First-principles data

Within scalar-relativistic r2SCAN, the P + Ar system (two neutral atoms in free space) (lowest-energy state found, zero impact parameter, as a function of c.m. collision energy) (remark: not checked against measurements) is found to have a distance of closest approach at 1000 eV of 0.4337 Å and a distance of closest approach at 3000 eV of 0.2696 Å. the Sn + Pt system (two neutral atoms in free space) (lowest-energy state found, zero impact parameter, as a function of c.m. collision energy) was studied in scalar-relativistic PBE0 (remark: not checked against measurements), where its distance of closest approach at 1000 eV equals 0.757 Å and its distance of closest approach at 3000 eV equals 0.558 Å. Within scalar-relativistic LDA, an isolated neutral Pt–Pt atom pair (lowest-energy state found, zero impact parameter, as a function of c.m. collision energy) (remark: not checked against measurements; lacks spin-orbit coupling, which matters here) is found to have a distance of closest approach at 1 eV of 1.815 Å, a distance of closest approach at 3 eV of 1.764 Å, a distance of closest approach at 10 eV of 1.649 Å, a distance of closest approach at 30 eV of 1.480 Å and a distance of closest approach at 100 eV of 1.245 Å. Within scalar-relativistic r2SCAN, the Al + Ca system (two neutral atoms in free space) (lowest-energy state found, zero impact parameter, as a function of c.m. collision energy) (remark: not checked against measurements) is found to have a distance of closest approach at 1000 eV of 0.4255 Å and a distance of closest approach at 3000 eV of 0.2641 Å. Within scalar-relativistic MP2, the Rb + Rh system (two neutral atoms in free space) (lowest-energy state found, zero impact parameter, as a function of c.m. collision energy) (remark: not checked against measurements; far from CCSD(T), as second order isn't enough) is found to have a distance of closest approach at 1 eV of 1.800 Å, a distance of closest approach at 3 eV of 1.721 Å and a distance of closest approach at 10 eV of 1.570 Å. the P + Co system (two neutral atoms in free space) (lowest-energy state found, zero impact parameter, as a function of c.m. collision energy) was studied in scalar-relativistic LDA (remark: not checked against measurements), where its distance of closest approach at 1 eV equals 1.452 Å, its distance of closest approach at 3 eV equals 1.398 Å, its distance of closest approach at 10 eV equals 1.274 Å, its distance of closest approach at 30 eV equals 1.094 Å, its distance of closest approach at 100 eV equals 0.870 Å and its distance of closest approach at 300 eV equals 0.677 Å. Within scalar-relativistic Hartree-Fock, the Co + Pd system (two neutral atoms in free space) (lowest-energy state found, zero impact parameter, as a function of c.m. collision energy) (remark: not checked against measurements) is found to have a distance of closest approach at 3000 eV of 0.4312 Å. Within scalar-relativistic LDA, an isolated pair of neutral Fe and Hf atoms (lowest electronic state found, head-on collision, by centre-of-mass energy) (remark: not checked against measurements) is found to have a distance of closest approach at 300 eV of 0.830 Å, a distance of closest approach at 1000 eV of 0.631 Å and a distance of closest approach at 3000 eV of 0.4579 Å. Within scalar-relativistic PBE0, an isolated pair of neutral Hf and Re atoms (lowest electronic state found, head-on collision, by centre-of-mass energy) (remark: not checked against measurements) is found to have a distance of closest approach at 300 eV of 0.972 Å, a distance of closest approach at 1000 eV of 0.753 Å and a distance of closest approach at 3000 eV of 0.575 Å. the Ni + Ba system (two neutral atoms in free space) (lowest-energy state found, zero impact parameter, as a function of c.m. collision energy) was studied in scalar-relativistic PBE0 (remark: not checked against measurements), where its distance of closest approach at 1 eV equals 1.790 Å, its distance of closest approach at 3 eV equals 1.694 Å, its distance of closest approach at 10 eV equals 1.526 Å, its distance of closest approach at 30 eV equals 1.323 Å, its distance of closest approach at 100 eV equals 1.078 Å and its distance of closest approach at 300 eV equals 0.863 Å. Within scalar-relativistic CCSD(T), the Al + Si system (two neutral atoms in free space) (lowest-energy state found, zero impact parameter, as a function of c.m. collision energy) (remark: not checked against measurements) is found to have a distance of closest approach at 1 eV of 1.769 Å, a distance of closest approach at 3 eV of 1.656 Å, a distance of closest approach at 10 eV of 1.437 Å, a distance of closest approach at 30 eV of 1.144 Å, a distance of closest approach at 100 eV of 0.822 Å and a distance of closest approach at 300 eV of 0.600 Å. the Sc + Au system (two neutral atoms in free space) (lowest-energy state found, zero impact parameter, as a function of c.m. collision energy) was studied in scalar-relativistic r2SCAN (remark: not checked against measurements), where its distance of closest approach at 1 eV equals 1.839 Å, its distance of closest approach at 3 eV equals 1.753 Å, its distance of closest approach at 10 eV equals 1.578 Å, its distance of closest approach at 30 eV equals 1.356 Å, its distance of closest approach at 100 eV equals 1.094 Å and its distance of closest approach at 300 eV equals 0.863 Å. Within scalar-relativistic r2SCAN, the Si + Xe system (two neutral atoms in free space) (lowest-energy state found, zero impact parameter, as a function of c.m. collision energy) (remark: not checked against measurements) is found to have a distance of closest approach at 1000 eV of 0.565 Å and a distance of closest approach at 3000 eV of 0.3781 Å. the Mg + S system (two neutral atoms in free space) (lowest-energy state found, zero impact parameter, as a function of c.m. collision energy) was studied in scalar-relativistic CCSD(T) (remark: not checked against measurements), where its distance of closest approach at 1 eV equals 1.680 Å, its distance of closest approach at 3 eV equals 1.590 Å, its distance of closest approach at 10 eV equals 1.402 Å, its distance of closest approach at 30 eV equals 1.138 Å, its distance of closest approach at 100 eV equals 0.824 Å and its distance of closest approach at 300 eV equals 0.601 Å. the Ca + Tl system (two neutral atoms in free space) (lowest-energy state found, zero impact parameter, as a function of c.m. collision energy) was studied in scalar-relativistic LDA (remark: not checked against measurements; lacks spin-orbit coupling, which matters here), where its distance of closest approach at 1 eV equals 2.250 Å, its distance of closest approach at 3 eV equals 2.052 Å, its distance of closest approach at 10 eV equals 1.759 Å, its distance of closest approach at 30 eV equals 1.463 Å and its distance of closest approach at 100 eV equals 1.143 Å. Within scalar-relativistic LDA, the N + Mn system (two neutral atoms in free space) (lowest-energy state found, zero impact parameter, as a function of c.m. collision energy) (remark: not checked against measurements) is found to have a distance of closest approach at 1 eV of 1.162 Å, a distance of closest approach at 3 eV of 1.123 Å, a distance of closest approach at 10 eV of 1.027 Å, a distance of closest approach at 30 eV of 0.885 Å, a distance of closest approach at 100 eV of 0.702 Å and a distance of closest approach at 300 eV of 0.536 Å. Within scalar-relativistic LDA, an isolated neutral Cl–Cl atom pair (lowest-energy state found, zero impact parameter, as a function of c.m. collision energy) (remark: not checked against measurements) is found to have a distance of closest approach at 1 eV of 1.531 Å, a distance of closest approach at 3 eV of 1.474 Å, a distance of closest approach at 10 eV of 1.347 Å, a distance of closest approach at 30 eV of 1.173 Å, a distance of closest approach at 100 eV of 0.939 Å and a distance of closest approach at 300 eV of 0.679 Å. Within scalar-relativistic Hartree-Fock, the Li + Be system (two neutral atoms in free space) (lowest-energy state found, zero impact parameter, as a function of c.m. collision energy) (remark: not checked against measurements) is found to have a distance of closest approach at 1000 eV of 0.105 Å. an isolated pair of neutral Na and La atoms (lowest electronic state found, head-on collision, by centre-of-mass energy) was studied in scalar-relativistic ωB97M-V (remark: not checked against measurements), where its distance of closest approach at 1 eV equals 2.338 Å, its distance of closest approach at 3 eV equals 2.045 Å, its distance of closest approach at 10 eV equals 1.702 Å, its distance of closest approach at 30 eV equals 1.372 Å, its distance of closest approach at 100 eV equals 1.011 Å and its distance of closest approach at 300 eV equals 0.762 Å. Within scalar-relativistic CCSD(T), an isolated pair of neutral F atoms (lowest electronic state found, head-on collision, by centre-of-mass energy) (remark: not checked against measurements) is found to have a distance of closest approach at 3000 eV of 0.1561 Å. Within scalar-relativistic r2SCAN, an isolated pair of neutral K and La atoms (lowest electronic state found, head-on collision, by centre-of-mass energy) (remark: not checked against measurements; r2SCAN's free La atom has a configuration that isn't the lowest in CCSD(T)) is found to have a distance of closest approach at 1 eV of 2.454 Å, a distance of closest approach at 3 eV of 2.183 Å, a distance of closest approach at 10 eV of 1.841 Å, a distance of closest approach at 30 eV of 1.502 Å and a distance of closest approach at 100 eV of 1.153 Å. the Hg + Pb system (two neutral atoms in free space) (lowest-energy state found, zero impact parameter, as a function of c.m. collision energy) was studied in scalar-relativistic MP2 (remark: not checked against measurements; lacks spin-orbit coupling, which matters here), where its distance of closest approach at 1 eV equals 2.261 Å, its distance of closest approach at 3 eV equals 2.094 Å, its distance of closest approach at 10 eV equals 1.857 Å, its distance of closest approach at 30 eV equals 1.614 Å and its distance of closest approach at 100 eV equals 1.336 Å. Within scalar-relativistic r2SCAN, the Pd + In system (two neutral atoms in free space) (lowest-energy state found, zero impact parameter, as a function of c.m. collision energy) (remark: not checked against measurements) is found to have a distance of closest approach at 1000 eV of 0.708 Å and a distance of closest approach at 3000 eV of 0.512 Å. Within scalar-relativistic CCSD(T), an isolated pair of neutral Ca and Ni atoms (lowest electronic state found, head-on collision, by centre-of-mass energy) (remark: not checked against measurements) is found to have a distance of closest approach at 1000 eV of 0.508 Å and a distance of closest approach at 3000 eV of 0.3396 Å.